First-principles data

HSE gives C7H4O3Pb in P21/c a calculated minimum direct energy gap of 3.68 eV, a calculated band-gap energy (incl. SOC) of 3.55 eV and a calculated lowest direct bandgap including spin-orbit interaction of 3.63 eV.